Q: What does r²SCAN+rVV10 give for Pb_Na (next to 3 As, 1 Li and 2 Na) in Cs2Na3LiAs2 in Pm (1/12 substitution)?
A: The substitutional energy is 0.9 eV.

Q: What does r2SCAN give for Ba_K in K2Na2ThO4 in C2/m (1/6 substitution)?
A: The substitutional energy is -0.9 eV.

Q: What does PET-OMat-S (machine-learned potential) give for Cu substituting for Mg in Li2Mg2BiAs in P-4m2 (1 in 8)?
A: The substitutional energy is 1.4 eV.

Task: estimate the r2SCAN result for Zn_Pt in Ir2Pt in Cmcm (1/12 substitution).
Answer: substitutional energy -0.6 eV

Q: What does r2SCAN give for Sb_Se (site 1 of 4) in Zn3SSe2 in Cm (1/12 substitution)?
A: The substitutional energy is 2.9 eV.

Q: What does PBEsol give for Te_P (site 3 of 10) in BaSi7P10 in P1 (1/20 substitution) (remark: doubtful)?
A: The substitutional energy is 1.1 eV.

Task: estimate the r²SCAN+D3(BJ) result for In_Si (site 4 of 7) in GeSi7C7Sn in P3m1 (1/21 substitution).
Answer: substitutional energy 0.0 eV

Task: estimate the N12 result for Se_Cl (2-fold site) in H4CdCN2OCl2 in P-1 (1/8 substitution) (remark: doubtful: it includes the strain energy of another functional's geometry).
Answer: substitutional energy 2.7 eV

Task: estimate the PET-MAD-S 1.6 (machine-learned potential) result for Pb_Ge in MgAg2GeS4 in I-4 (1/5 substitution).
Answer: substitutional energy 1.1 eV

Task: estimate the HSE06 result for Bi_S in chalcopyrite copper gallium sulfide (1/16 substitution).
Answer: substitutional energy 3.0 eV

Task: estimate the PET-OMat-S (machine-learned potential) result for Sb substituting for Cr in WMo2Cr in F-43m (1 in 8).
Answer: substitutional energy 1.7 eV

Q: What does PBEsol give for Hf_La in La2Ir2Cu in C2/m (1/12 substitution) (remark: doubtful: it relaxed to a cell whose proportions differ from the given one's by over 8%)?
A: The substitutional energy is 0.3 eV.

Q: What does MACE-MPA-0 (machine-learned potential) give for Mg_Tl in Ba2TlNbO6 in I4/m (1/4 substitution)?
A: The substitutional energy is -4.1 eV.

Q: What does r2SCAN give for Cd_Zr in ZrO2 (zirconia) in P4_2/nmc (1/16 substitution)?
A: The substitutional energy is 11.6 eV.

Task: estimate the PBEsol result for As_In in CuAu-ordered copper indium sulfide (1/8 substitution).
Answer: substitutional energy 2.0 eV

Task: estimate the PBEsol result for Hf_K in KNbO3 (potassium niobate) in Pm (1/6 substitution).
Answer: substitutional energy -0.1 eV